Calculated properties

When Ni3Rh5 in No. 65 is calculated with PBEsol, the ΔEf is 0.06 eV per atom.
We ran r²SCAN on AlNb3O9 in No. 26 and found that its ΔEf is -2.86 eV per atom.